SevenNet-l3i5 (machine-learned potential) run on Ga3AlAsSb3 in R3m finished: elastic modulus C44 = 17.78 GPa, ν (Hill average) = 0.285, empirically estimated Vickers hardness = 2.902 GPa, aggregate compressional wave velocity V_P = 3.578 km/s, polycrystalline shear wave velocity = 1.963 km/s, Debye characteristic temperature from elastic data = 214.2 K
PET-OMat-S (machine-learned potential) run on Mg₂Sc₂Li in I4/mmm, no. 139 finished: elastic modulus C44 = 40.15 GPa, ν (Hill average) = 0.256, aggregate compressional wave velocity V_P = 5.670 km/s, polycrystalline shear wave velocity = 3.245 km/s, Debye characteristic temperature from elastic data = 381.3 K
PET-OMAD-S (machine-learned potential) run on Mo₂P in I4/mcm, no. 140 finished: elastic modulus C44 = 81.13 GPa, ν (Hill average) = 0.332, aggregate compressional wave velocity V_P = 6.530 km/s, polycrystalline shear wave velocity = 3.275 km/s, Debye characteristic temperature from elastic data = 456.4 K
PET-OMat-S (machine-learned potential) run on Ru₂Ni₉As in P4/mmm, no. 123 finished: elastic modulus C44 = 87.96 GPa, ν (Hill average) = 0.343, aggregate compressional wave velocity V_P = 5.390 km/s, polycrystalline shear wave velocity = 2.635 km/s, Debye characteristic temperature from elastic data = 389.2 K
PET-MAD-S 1.6 (machine-learned potential) run on BaPbCl₄ in P4/mmm, no. 123 finished: elastic modulus C44 = 7.58 GPa, ν (Hill average) = 0.356, aggregate compressional wave velocity V_P = 3.496 km/s, polycrystalline shear wave velocity = 1.653 km/s, Debye characteristic temperature from elastic data = 176.8 K
SevenNet-l3i5 (machine-learned potential) run on Ca₂Ir₄LiSi₃ in P4̄m2, no. 115 finished: elastic modulus C44 = 41.73 GPa, ν (Hill average) = 0.368, aggregate compressional wave velocity V_P = 4.785 km/s, polycrystalline shear wave velocity = 2.189 km/s, Debye characteristic temperature from elastic data = 285.7 K
PET-OMAD-S (machine-learned potential) run on NaLi2LaBi2 in P-3m1 finished: elastic modulus C44 = 24.81 GPa, ν (Hill average) = 0.222, aggregate compressional wave velocity V_P = 3.089 km/s, polycrystalline shear wave velocity = 1.847 km/s, Debye characteristic temperature from elastic data = 207.2 K
MACE-MPA-0 (machine-learned potential) run on Al7P2As2Sb3 in R3m finished: elastic modulus C44 = 26.77 GPa, ν (Hill average) = 0.313, empirically estimated Vickers hardness = 4.433 GPa, aggregate compressional wave velocity V_P = 5.446 km/s, polycrystalline shear wave velocity = 2.841 km/s, Debye characteristic temperature from elastic data = 323.8 K